First-principles data

disilicon dinitride oxide (space group Cmc2₁), complex of a hydrogen interstitial and aluminum at the silicon position (Hᵢ–Al_Si), charge 0, atom: Al with 1 O at 1.70 Å and 3 N at 1.80 to 1.96 Å, part of the defect; PBEsol ΔSCF on r²SCAN geometries (remark: such values missed their lab check, which had only other elements); core-level Al 2p binding-energy shift (relative to Al on Si's site at charge -1): 1.19 eV
monoclinic hafnium oxide (space group P2₁/c), complex of silicon at the hafnium position and carbon at the oxygen position (Si_Hf–C_O), charge -2, at a 4-fold site of O, C1 symmetry, local vibrational mode: the highest of 2, mainly a stretch of O-Si; r2SCAN; share of the mode's kinetic energy (on an O 1.67 Å from the defect's Si): 0.74; share of the mode's kinetic energy (on the defect's Si): 0.14; share of the mode's kinetic energy (on an O 1.79 Å from the defect's Si): 0.03
the gas-phase protolysis RhCl(PF3)2 + N2H4 → Rh(NH2NH)(PF3)2 + HCl; transition-state theory with Eckart tunneling on ωB97M-V//ωB97X-D3(BJ) (remark: this method missed its lab check on rates; overstated, as the saddle lies below the reactants; the pair may be trapped as a complex); log10 of the rate constant in cm³ molecule⁻¹ s⁻¹ (100 °C, high-pressure limit): -10.2; log10 of the rate constant in cm³ molecule⁻¹ s⁻¹ (200 °C, high-pressure limit): -10.8; log10 of the rate constant in cm³ molecule⁻¹ s⁻¹ (300 °C, high-pressure limit): -11.5; log10 of the rate constant in cm³ molecule⁻¹ s⁻¹ (400 °C, high-pressure limit): -12.1
amorphous oxide with a metal composition of In:Ga:Zn = 2:1:1, Ga atom (bonded to 4 O; 3.79 Å from the defect) at interstitial H (charge -1; as a hydroxyl; nearest metals In at 2.5 Å, Zn at 2.6 Å, Ga at 2.6 Å, In at 2.6 Å and In at 3.0 Å); r2SCAN (remark: such values missed their lab check; a learned potential made the glass; it may ionize in a larger cell; metals trap two of the electrons, and in HSE06 such forms are almost never as stable as charge +1; includes a lasting rearrangement of the glass); quadrupole coupling C_Q of ⁷¹Ga: 7.8 MHz; field-gradient asymmetry η: 0.43
hydroxylated monoclinic ZrO2(-111), with 4.5 bridging OH per nm², carrying the product of O-H* + MoO2Cl2 → O-MoO2Cl* + HCl, reaction MoO2Cl* + H2 → MoHOCl(OH)*, A = 1.33 nm² per cell; HSE06-D3(BJ)//r²SCAN+rVV10 (remark: not checked against measurements; the precursor's own reaction is doubtful); activation barrier (from the adsorbed state): 1.71 eV; transition-state energy (relative to the separated reactants): 1.50 eV; reaction energy (from the separated reactants to the adsorbed products): 0.26 eV
the aqueous cleavage of the B-N bond of B(OH)2-NHB(NH2)2 (a cluster model of boron nitride) by H3PO4, 3 further explicit waters, etchant at 1 mol/L, associative path; r²SCAN-D4/SMD//B3LYP-D4 (remark: this method missed its lab check; the change with temperature is unreliable); log10 of the Eyring rate per bond in s⁻¹ (80 °C, 1 mol/L of etchant): 6.3; log10 of the Eyring rate per bond in s⁻¹ (160 °C, 1 mol/L of etchant): 5.4
wurtzite GaN with Y on 16.7% of the cation sites, (0001) film at +3% biaxial strain, one quasi-random Ga40Y8N48 cell; PBEsol (remark: not checked against measurements); electromechanical coupling kt²: 10.9 %
gaseous GeMe3(OtBu), name: (tert-butoxy)trimethylgermane; PBE0-D3(BJ)//ωB97X-D3(BJ) (remark: not checked against measurements); vertical ionization energy: 8.79 eV; adiabatic ionization energy: 8.38 eV
wurtzite gallium nitride (space group P6₃mc), lithium interstitial (Liᵢ), charge +1, atom: Li with 3 N at 1.95 Å and 6 Ga at 2.32 to 2.40 Å, part of the defect; HSE06 ΔSCF on r²SCAN geometries (remark: such values missed their lab check, which had only other elements); core-level Li 1s binding-energy shift (relative to Li on Ga's site at charge -2): 3.99 eV
Ir3Ge7-type molybdenum antimonide, r2SCAN-relaxed structure; r2SCAN; product ρλ of resistivity and mean free path (constant mean free path): 22.6 ×10⁻¹⁶ Ω m²
gaseous ScOBr, name: bromooxoscandium; ωB97M-V//ωB97X-D3(BJ); change in the cation's energy on relaxing from the neutral's geometry: -0.56 eV; change in the anion's energy on relaxing from the neutral's geometry: -0.11 eV
amorphous oxide with a metal composition of In:Ga:Zn = 4:2:3, O atom (bonded to 1 In, 1 Ga and 2 Zn; 3.32 Å from the defect) at an O vacancy (charge +2; the missing O was bonded to 1 In, 1 Ga and 1 Zn; nearest metals Zn at 2.0 Å, Ga at 2.5 Å, In at 2.5 Å, Zn at 3.2 Å and Ga at 3.6 Å); r2SCAN (remark: such values missed their lab check; a learned potential made the glass); quadrupole coupling C_Q of ¹⁷O: 3.50 MHz; field-gradient asymmetry η: 0.59
Hf₀.₅Zr₀.₅O₂ in the centrosymmetric, antipolar orthorhombic Pbca structure, Hf₁₆Zr₁₆O₆₄ SQS supercell, one configuration, matched to the polar phase's (111) plane at -2% biaxial strain, own lowest-energy orientation; LDA (remark: not checked against measurements); shortest edge of the pseudocubic cell: 4.940 Å; middle edge of the pseudocubic cell: 4.981 Å; longest edge of the pseudocubic cell: 5.153 Å
aluminum nitride (space group P6₃mc), struck N lattice atom, wurtzite phase, 74 eV PKA bonded to 4 Al, 192 atoms, T = 0 K, launched ~3° off [0001] and 69° off the vector to a bonded neighbor, aimed to miss the Al atom 3.1 Å ahead by 0.2 Å, one MD run; r²SCAN molecular dynamics; number of vacant Al sites left: 0.00; number of vacant N sites left: 1; number of atoms left out of place (interstitial, shifted or on another element's site): 2; number of atoms that took a like atom's site: 0.00; final distance of the struck atom from its site: 3.6 Å
an O vacancy in amorphous In-Zn oxide (In:Zn = 1:3), 153-atom sample no. 6, Fermi level at the conduction band minimum, against ½O2; HSE06 (remark: a learned potential made the glass; not checked against measurements; corrected for the glass's own relaxation); lowest formation energy plus long-range migration barrier (charge +2): 2.98 eV
amorphous InGaO_x (In/Ga = 1/1), O atom (bonded to 3 In and 1 Ga; 3.22 Å from the defect) at interstitial H (charge -1; as a hydroxyl; nearest metals Ga at 2.4 Å, Ga at 2.5 Å, In at 2.7 Å, In at 2.7 Å and Ga at 2.7 Å); HSE06 on r²SCAN geometries (remark: such values missed their lab check; a learned potential made the glass; metals trap two of the electrons, and in HSE06 such forms are almost never as stable as charge +1; includes a lasting rearrangement of the glass); quadrupole coupling C_Q of ¹⁷O: -2.48 MHz
Ge–Si bond oxidation in Ge(SiH₃)(OH)₂-SiH₃ (SiGe cluster model) by aqueous H₂O₂, 1 further explicit water, etchant at 1 mol/L, multistep oxidation; ωB97M-V/C-PCM//B3LYP-D4 (remark: this method missed its lab check; the change with temperature is unreliable; ωB97M-V's barriers for Ge and SiGe are far above those from measured etch rates); log10 of the Eyring rate per bond in s⁻¹ (80 °C, 1 mol/L of etchant): -3.1
the reaction Al(N(CH3)2)3* → Al(N(CH3)2)2* + N(CH3)2* on Al-terminated Al3Ti(110); harmonic transition-state theory on RPBE//rev-vdW-DF2 (remark: the saddle has no imaginary mode on a rigid slab; the barrier may be too low, as DFT didn't follow the whole path); log10 of the forward rate constant in s⁻¹ (200 °C): 6.3; log10 of the forward rate constant in s⁻¹ (300 °C): 7.4; log10 of the forward rate constant in s⁻¹ (400 °C): 8.3; log10 of the backward rate constant in s⁻¹ (300 °C, per site at unit coverages): 2.0; log10 of the reaction probability per collision from the gas (300 °C): -4.8
bare TiN(100), N atom (bonded to O, and to Ti of the surface) of intact adsorbed NO, coverage 0.86 per nm²; RPBE ΔSCF on r²SCAN+rVV10 geometries (remark: not checked against measurements); core-level N 1s binding-energy shift (relative to N bonded to 3 H in gaseous NH3, after adding the adsorbate-free surface's work function): -5.80 eV
CF₃C(O)O(ads) → CF₂C(O)O(ads) + F(ads) on the Ru(0001) surface; r²SCAN+rVV10//rev-vdW-DF2 (remark: the same calculation in rev-vdW-DF2 missed its lab check); activation barrier from the adsorbed reactant: 1.06 eV
SiH2(NMe2)2 adsorbed on Ir(111), with a quarter layer of O in fcc hollows (2×2), undissociated, 0.98 molecules/nm²; rev-vdW-DF2 (remark: not checked against measurements; at best metastable, as a reacted form is lower in r2SCAN+rVV10); adsorption energy (negative if bound): -1.55 eV
amorphous oxide with a metal composition of In:Ga:Zn = 1:2:1, In atom (bonded to 5 O at 2.05 to 2.24 Å), defect-free quenched configuration #2; HSE06 on r²SCAN geometries (remark: such values missed their lab check, which had only other elements; a learned potential made the glass); quadrupole coupling C_Q of ¹¹⁵In: 274 MHz
a shorted capacitor of polar (Pca21) Hf0.5Zr0.5O2 (001) between Mo(110) electrodes, 8 cation planes thick, ordered alloy, bcc Mo strained to fit the film, abrupt single-domain model, polarization counted from cubic fluorite, with W in place of all the outermost cations and 1 O added for each outermost cation at its top interface, polarized away from the top interface, planes counted from the interface that the polarization points away from; r²SCAN+rVV10 (remark: not checked against measurements; the film became distorted at an interface); mean cation Bader charge in cation plane 1: 2.42 e; mean cation Bader charge in cation plane 2: 2.68 e; mean cation Bader charge in cation plane 3: 2.67 e; mean cation Bader charge in cation plane 4: 2.67 e; mean cation Bader charge in cation plane 5: 2.67 e; mean cation Bader charge in cation plane 6: 2.67 e
4H-SiC (space group P63mc), F on C's site next to interstitial F, 4H polytype, charge +1, spin 1/2, on the quasi-cubic site of C, about C1 symmetry, nucleus: F with 2 Si at 1.76 to 1.82 Å, part of the defect, 1.82 Å from the atom with the most spin; r²SCAN on HSE06 geometries (remark: probably depends on the cell's size; in a test radical the isotropic part was over 25% off the all-electron value); isotropic ¹⁹F hyperfine coupling a: 739 MHz; axial ¹⁹F hyperfine coupling b (A∥ = a + 2b): 6.68 MHz